Simulation summary

## Ga<sub>4</sub>Co<sub>3</sub> (Im-3m, cubic)
r²SCAN results
remark: the magnetic order is undecided
highest magnetic moment on any atom: 0.78 Bohr magnetons
magnetic polarization J: 0.00 T
magnitude of the spin polarization at the Fermi level: 0.00 %
energy by which FM order is favored over the best competing order: -4 meV per magnetic atom

## Gd3ZnO (Pm-3m)
r²SCAN results
highest magnetic moment on any atom: 6.97 Bohr magnetons
magnetic polarization J: 0.00 T
magnitude of the spin polarization at the Fermi level: 0.00 %
energy by which FM order is favored over the best competing order: -16 meV per magnetic atom

## Ni<sub>8</sub>Bi<sub>8</sub>O<sub>23</sub> (Pmc2<sub>1</sub>, orthorhombic)
r2SCAN+U results
highest magnetic moment on any atom: 1.67 Bohr magnetons
magnetic polarization J: 0.00 T
energy by which FM order is favored over the best competing order: -11 meV per magnetic atom

## orthorhombic perovskite TiFeO<sub>3</sub>
r2SCAN+U results
highest magnetic moment on any atom: 3.42 Bohr magnetons
magnetic polarization J: 0.00 T
energy by which FM order is favored over the best competing order: -18 meV per magnetic atom
experimental value: TiFeO3 (ilmenite, R-3): ordered moment = 4 μB (for Fe)

## Sr2GaGeO6 (Fm-3m)
r2SCAN+rVV10 results
remark: the magnetic order is undecided
highest magnetic moment on any atom: 0.16 Bohr magnetons
magnetic polarization J: 0.10 T
magnitude of the spin polarization at the Fermi level: 70 %
energy by which FM order is favored over the best competing order: 2 meV per magnetic atom

## RhV<sub>3</sub>N (Pm-3m, cubic)
r²SCAN results
highest magnetic moment on any atom: 0.78 Bohr magnetons
magnetic polarization J: 0.00 T
magnitude of the spin polarization at the Fermi level: 0.00 %
energy by which FM order is favored over the best competing order: -45 meV per magnetic atom

## 2H-TaTe<sub>2</sub>
r2SCAN+D4 results
highest magnetic moment on any atom: 0.46 Bohr magnetons
magnetic polarization J: 0.00 T
energy by which FM order is favored over the best competing order: -15 meV per magnetic atom

## AlFe<sub>2</sub>Ge<sub>2</sub> (P-4c2, tetragonal)
r²SCAN results
highest magnetic moment on any atom: 2.14 Bohr magnetons
magnetic polarization J: 0.07 T
magnitude of the spin polarization at the Fermi level: 13 %

## LiY4N4 (I4/mmm)
r²SCAN results
remark: the magnetic order is undecided
highest magnetic moment on any atom: 0.04 Bohr magnetons
magnetic polarization J: 0.08 T
magnitude of the spin polarization at the Fermi level: 55 %

## MnCaSiS<sub>4</sub> (C2/c, monoclinic)
r²SCAN results
highest magnetic moment on any atom: 4.23 Bohr magnetons
magnetic polarization J: 0.00 T
energy by which FM order is favored over the best competing order: -12.1 meV per magnetic atom

## Al<sub>3</sub>BeSc<sub>2</sub> (P6<sub>3</sub>/mmc, hexagonal)
r²SCAN results
remark: the magnetic order is undecided
highest magnetic moment on any atom: 0.16 Bohr magnetons
magnetic polarization J: 0.07 T
magnitude of the spin polarization at the Fermi level: 18 %
energy by which FM order is favored over the best competing order: 0.0 meV per magnetic atom

## Cr12O17 (C2)
r2SCAN+U results
highest magnetic moment on any atom: 2.51 Bohr magnetons
magnetic polarization J: 0.00 T
energy by which FM order is favored over the best competing order: -65 meV per magnetic atom

## Ta<sub>3</sub>Hg<sub>2</sub>Se<sub>6</sub> (R3m, rhombohedral)
r2SCAN+rVV10 results
remark: the magnetic order is undecided
highest magnetic moment on any atom: 0.39 Bohr magnetons
magnetic polarization J: 0.10 T
magnitude of the spin polarization at the Fermi level: 32 %
energy by which FM order is favored over the best competing order: 2 meV per magnetic atom

## Sr15LaBi12Br4 (P2)
r2SCAN+rVV10 results
remark: the magnetic order is undecided
highest magnetic moment on any atom: 0.10 Bohr magnetons
magnetic polarization J: 0.01 T
magnitude of the spin polarization at the Fermi level: 78 %

## RuTiYO<sub>6</sub> (Pmn2<sub>1</sub>, orthorhombic)
r²SCAN results
highest magnetic moment on any atom: 1.34 Bohr magnetons
magnetic polarization J: 0.00 T
energy by which FM order is favored over the best competing order: -146 meV per magnetic atom

## NiBa<sub>4</sub>O<sub>5</sub> (P4/nmm, tetragonal)
r2SCAN+U results
highest magnetic moment on any atom: 1.62 Bohr magnetons
magnetic polarization J: 0.00 T
energy by which FM order is favored over the best competing order: -16 meV per magnetic atom

## PdCa<sub>8</sub>Ba (P-31m, trigonal)
r²SCAN results
highest magnetic moment on any atom: 0.14 Bohr magnetons
magnetic polarization J: 0.03 T
magnitude of the spin polarization at the Fermi level: 7 %

## MnAg3 (P4/nmm)
r²SCAN results
highest magnetic moment on any atom: 3.93 Bohr magnetons
magnetic polarization J: 0.00 T
magnitude of the spin polarization at the Fermi level: 0.00 %
energy by which FM order is favored over the best competing order: -97 meV per magnetic atom

## Cr<sub>3</sub>Cs<sub>2</sub>Te<sub>4</sub> (C2/c, monoclinic)
r²SCAN results
remark: the magnetic order is undecided
highest magnetic moment on any atom: 3.62 Bohr magnetons
magnetic polarization J: 0.00 T
energy by which FM order is favored over the best competing order: -44 meV per magnetic atom

## Sr3Cu4O8 (P21/c)
r2SCAN+U results
highest magnetic moment on any atom: 0.64 Bohr magnetons
magnetic polarization J: 0.00 T
energy by which FM order is favored over the best competing order: -13 meV per magnetic atom

## Sr2Ti2O5 (P42/mmc)
r²SCAN results
remark: the magnetic order is undecided
highest magnetic moment on any atom: 0.22 Bohr magnetons
magnetic polarization J: 0.04 T
magnitude of the spin polarization at the Fermi level: 51 %
energy by which FM order is favored over the best competing order: 0.0 meV per magnetic atom

## CuCoFe<sub>4</sub> (P3m1, trigonal)
r²SCAN results
highest magnetic moment on any atom: 2.94 Bohr magnetons
magnetic polarization J: 2.12 T
magnitude of the spin polarization at the Fermi level: 53 %
energy by which FM order is favored over the best competing order: 82 meV per magnetic atom

## Be<sub>3</sub>Ni<sub>2</sub>Y<sub>3</sub>Si<sub>3</sub> (Imm2, orthorhombic)
r²SCAN results
remark: the magnetic order is undecided
highest magnetic moment on any atom: 0.31 Bohr magnetons
magnetic polarization J: 0.04 T
magnitude of the spin polarization at the Fermi level: 4 %
energy by which FM order is favored over the best competing order: 0.0 meV per magnetic atom

## AlMnAsSe (R3m, rhombohedral)
r²SCAN results
highest magnetic moment on any atom: 4.25 Bohr magnetons
magnetic polarization J: 0.00 T
energy by which FM order is favored over the best competing order: -130.8 meV per magnetic atom